| Compound | Symmetry | Functional | Re(ε) at 633 nm | ε″(633 nm) |
|---|---|---|---|---|
| Sc2RuGe2 | C2/m | r2SCAN | 5.8 | 17 |